{"compound": "reduced-density amorphous InGaZnO4 (ρ = 5.24 g cm⁻³)", "system": "In atom (neighbours O at 2.11, 2.11, 2.12, 2.24 and 2.39 Å; nearest metal Ga at 2.87 Å; 4.89 Å from the defect) at an O vacancy holding one H (charge 0; as H on metal; the missing O was bonded to 1 In, 1 Ga and 1 Zn; nearest metals In at 1.5 Å, Ga at 1.8 Å, Zn at 2.2 Å, Zn at 3.4 Å and Zn at 3.5 Å)", "method": "HSE06 on r2SCAN geometries", "remark": "not checked against measurements; a learned potential made the glass; this method's Ga and In couplings were 30 to 70% too small in two measured radicals; the isotropic part lacks core polarization; this form is never the stable one in HSE06", "¹¹⁵In isotropic hyperfine coupling constant [MHz]": 183, "A_min(¹¹⁵In) (hyperfine principal value of smallest magnitude) [MHz]": 179, "¹¹⁵In hyperfine coupling tensor principal component (intermediate in magnitude) [MHz]": 180, "principal value of A(¹¹⁵In) with the largest magnitude [MHz]": 190}
{"compound": "a-In–Ga–Zn–O with cation ratio In:Ga:Zn = 1:1:4", "system": "In atom (neighbours O at 2.10, 2.14, 2.15, 2.16 and 2.36 Å; nearest metal In at 3.23 Å; 3.93 Å from the defect) at an O vacancy with one H 3.6 Å away (charge 0; as H on metal; the missing O was bonded to 2 In and 2 Zn; the metals nearest to the vacant site are In at 1.9 Å, In at 2.2 Å, Zn at 2.3 Å, Zn at 2.5 Å and In at 3.5 Å)", "method": "r²SCAN", "remark": "not checked against measurements; a learned potential made the glass; it may ionize in a larger cell; this method's Ga and In couplings were 30 to 70% too small in two measured radicals; the isotropic part lacks core polarization; this form is never the stable one in HSE06", "¹¹⁵In isotropic hyperfine coupling constant [MHz]": 57.9, "A_min(¹¹⁵In) (hyperfine principal value of smallest magnitude) [MHz]": 56.5, "¹¹⁵In hyperfine coupling tensor principal component (intermediate in magnitude) [MHz]": 56.8, "principal value of A(¹¹⁵In) with the largest magnitude [MHz]": 60.5}
{"compound": "a-InGaO (In:Ga = 1:2)", "system": "In atom (neighbours O at 2.05, 2.09, 2.11 and 2.11 Å; nearest metal Ga at 3.18 Å; 4.82 Å from the defect) at an O vacancy holding one H (charge 0; as H on metal; the missing O was bonded to 1 In and 2 Ga; nearest metals Ga at 1.8 Å, In at 2.2 Å, Ga at 2.3 Å, Ga at 3.3 Å and Ga at 3.7 Å)", "method": "r²SCAN", "remark": "not checked against measurements; a learned potential made the glass; this method's Ga and In couplings were 30 to 70% too small in two measured radicals; the isotropic part lacks core polarization; this form is never the stable one in HSE06", "¹¹⁵In isotropic hyperfine coupling constant [MHz]": 94.0, "A_min(¹¹⁵In) (hyperfine principal value of smallest magnitude) [MHz]": 80.0, "¹¹⁵In hyperfine coupling tensor principal component (intermediate in magnitude) [MHz]": 83.0, "principal value of A(¹¹⁵In) with the largest magnitude [MHz]": 119}
{"compound": "a-In–Ga–Zn–O with cation ratio In:Ga:Zn = 1:2:1", "system": "In atom (neighbours O at 2.16, 2.20, 2.21, 2.24, 2.32 and 2.34 Å; nearest metal Ga at 3.06 Å; 2.68 Å from the defect) at an O vacancy with one H 3.7 Å away (charge 0; as H on metal; the missing O was bonded to 1 In and 2 Ga; the metals nearest to the vacant site are In at 1.7 Å, Ga at 1.8 Å, In at 2.7 Å, Ga at 2.8 Å and Ga at 3.2 Å)", "method": "HSE06 on r2SCAN geometries", "remark": "not checked against measurements; a learned potential made the glass; it may ionize in a larger cell; this method's Ga and In couplings were 30 to 70% too small in two measured radicals; the isotropic part lacks core polarization; this form is never the stable one in HSE06", "¹¹⁵In isotropic hyperfine coupling constant [MHz]": 144, "A_min(¹¹⁵In) (hyperfine principal value of smallest magnitude) [MHz]": 143, "¹¹⁵In hyperfine coupling tensor principal component (intermediate in magnitude) [MHz]": 143, "principal value of A(¹¹⁵In) with the largest magnitude [MHz]": 145}
{"compound": "a-In–Ga–Zn–O with cation ratio In:Ga:Zn = 5:1:6", "system": "In atom (neighbours O at 2.01, 2.05, 2.25 and 2.54 Å; nearest metal In at 3.24 Å; 2.13 Å from the defect) with the most spin in its sphere at an O vacancy (charge +1; the missing O was bonded to 2 In and 2 Zn; nearest metals Zn at 2.1 Å, In at 2.1 Å, Zn at 2.2 Å, In at 2.3 Å and Ga at 3.7 Å)", "method": "r²SCAN", "remark": "not checked against measurements; a learned potential made the glass; the structure isn't a minimum in HSE06; it may ionize in a larger cell; this method's Ga and In couplings were 30 to 70% too small in two measured radicals; the isotropic part lacks core polarization; this form is never the stable one in HSE06", "¹¹⁵In isotropic hyperfine coupling constant [MHz]": 2397, "A_min(¹¹⁵In) (hyperfine principal value of smallest magnitude) [MHz]": 2338, "¹¹⁵In hyperfine coupling tensor principal component (intermediate in magnitude) [MHz]": 2343, "principal value of A(¹¹⁵In) with the largest magnitude [MHz]": 2510}
{"compound": "a-In–Ga–Zn–O with cation ratio In:Ga:Zn = 3:2:1", "system": "In atom (neighbours O at 2.07, 2.12, 2.17 and 2.22 Å; H at 1.94 Å; nearest metal In at 3.25 Å; 1.94 Å from the defect) at an O vacancy holding one H (charge 0; as H on metal; the missing O was bonded to 2 In, 1 Ga and 1 Zn; nearest metals Zn at 1.9 Å, Ga at 2.0 Å, In at 2.5 Å, In at 3.0 Å and In at 3.6 Å)", "method": "LAK on r2SCAN geometries", "remark": "not checked against measurements; a learned potential made the glass; it may ionize in a larger cell; the isotropic part lacks core polarization; this form is never the stable one in HSE06", "¹¹⁵In isotropic hyperfine coupling constant [MHz]": 477, "A_min(¹¹⁵In) (hyperfine principal value of smallest magnitude) [MHz]": 458, "¹¹⁵In hyperfine coupling tensor principal component (intermediate in magnitude) [MHz]": 460, "principal value of A(¹¹⁵In) with the largest magnitude [MHz]": 512}
{"compound": "a-In–Ga–Zn–O with cation ratio In:Ga:Zn = 1:1:2", "system": "In atom (neighbours O at 2.07, 2.15, 2.18, 2.22, 2.23 and 2.33 Å; nearest metal Zn at 2.99 Å; 4.77 Å from the defect) at an O vacancy holding one H (charge 0; as H on metal; the missing O was bonded to 2 In and 2 Zn; nearest metals In at 2.0 Å, Zn at 2.1 Å, In at 2.2 Å, Zn at 2.2 Å and Zn at 3.5 Å)", "method": "r²SCAN", "remark": "not checked against measurements; a learned potential made the glass; this method's Ga and In couplings were 30 to 70% too small in two measured radicals; the isotropic part lacks core polarization; this form is never the stable one in HSE06", "¹¹⁵In isotropic hyperfine coupling constant [MHz]": 71.5, "A_min(¹¹⁵In) (hyperfine principal value of smallest magnitude) [MHz]": 70.9, "¹¹⁵In hyperfine coupling tensor principal component (intermediate in magnitude) [MHz]": 71.3, "principal value of A(¹¹⁵In) with the largest magnitude [MHz]": 72.4}
{"compound": "a-In–Ga–Zn–O with cation ratio In:Ga:Zn = 1:3:6", "system": "In atom (neighbours O at 2.05, 2.09, 2.10, 2.18 and 2.24 Å; nearest metal Zn at 2.98 Å; 3.6 Å from the defect) at an O vacancy holding one H (charge 0; as H on metal; the missing O was bonded to 3 In and 1 Zn; nearest metals Zn at 2.3 Å, In at 2.3 Å, In at 2.3 Å, In at 2.6 Å and In at 3.0 Å)", "method": "LAK on r2SCAN geometries", "remark": "not checked against measurements; a learned potential made the glass; it may ionize in a larger cell; the isotropic part lacks core polarization; this form is never the stable one in HSE06", "¹¹⁵In isotropic hyperfine coupling constant [MHz]": 87.0, "A_min(¹¹⁵In) (hyperfine principal value of smallest magnitude) [MHz]": 85.0, "¹¹⁵In hyperfine coupling tensor principal component (intermediate in magnitude) [MHz]": 86.0, "principal value of A(¹¹⁵In) with the largest magnitude [MHz]": 89.0}
{"compound": "a-InZnO (In:Zn = 2:1)", "system": "In atom (neighbours O at 2.09, 2.12, 2.19, 2.21, 2.26 and 2.52 Å; nearest metal Zn at 3.13 Å; 6.17 Å from the defect) at an O vacancy holding one H (charge 0; as H on metal; the missing O was bonded to 2 In and 2 Zn; nearest metals Zn at 1.8 Å, Zn at 2.1 Å, In at 2.5 Å, In at 2.8 Å and In at 3.1 Å)", "method": "LAK on r2SCAN geometries", "remark": "not checked against measurements; a learned potential made the glass; it may ionize in a larger cell; the isotropic part lacks core polarization; this form is never the stable one in HSE06", "¹¹⁵In isotropic hyperfine coupling constant [MHz]": 59.8, "A_min(¹¹⁵In) (hyperfine principal value of smallest magnitude) [MHz]": 58.4, "¹¹⁵In hyperfine coupling tensor principal component (intermediate in magnitude) [MHz]": 58.6, "principal value of A(¹¹⁵In) with the largest magnitude [MHz]": 62.6}
{"compound": "a-In–Ga–Zn–O with cation ratio In:Ga:Zn = 2:1:3", "system": "In atom (neighbours O at 2.10, 2.12, 2.19, 2.22, 2.22 and 2.29 Å; nearest metal Zn at 2.97 Å; 5.39 Å from the defect) at an O vacancy holding one H (charge 0; as H on metal; the missing O was bonded to 1 In and 2 Zn; nearest metals Zn at 1.9 Å, In at 2.2 Å, Zn at 2.2 Å, In at 2.8 Å and Zn at 3.1 Å)", "method": "r²SCAN", "remark": "not checked against measurements; a learned potential made the glass; it may ionize in a larger cell; this method's Ga and In couplings were 30 to 70% too small in two measured radicals; the isotropic part lacks core polarization; this form is never the stable one in HSE06", "¹¹⁵In isotropic hyperfine coupling constant [MHz]": 80.5, "A_min(¹¹⁵In) (hyperfine principal value of smallest magnitude) [MHz]": 77.7, "¹¹⁵In hyperfine coupling tensor principal component (intermediate in magnitude) [MHz]": 78.0, "principal value of A(¹¹⁵In) with the largest magnitude [MHz]": 85.8}